r²SCAN+rVV10 run on Gd-substituted wurtzite GaN (16.7% cation-site substitution), (0001) film, in-plane biaxial strain -1%, a single quasi-random Ga₄₀Gd₈N₄₈ configuration finished: density = 6.695 g/cm³, effective polar phonon frequency (perpendicular to c) = 519 cm-1, effective polar phonon frequency (along c) = 474 cm-1
r²SCAN+rVV10 run on Ca-substituted wurtzite ZnO (25% cation-site substitution), (0001) film, in-plane biaxial strain 0%, a single quasi-random Zn₃₆Ca₁₂O₄₈ configuration finished: density = 4.871 g/cm³, effective polar phonon frequency (perpendicular to c) = 395 cm-1, effective polar phonon frequency (along c) = 332 cm-1
GGA-PBEsol run on CoSi2 (Fm-3m), randomly placed interstitial H atoms, 2.9 per 100 lattice sites finished: density = 5.07 g/cm³, volume change from the perfect crystal with as many sites (uncertain by 0.5 points or more) = 0.4 %
r²SCAN+rVV10 run on monoclinic (P21/c) HfO2 with Ga on 12.5% of the cation sites and Ta on 12.5% of the cation sites, stress-free, one quasi-random Hf24Ga4Ta4O64 cell finished: density = 9.757 g/cm³, effective polar phonon frequency = 333 cm-1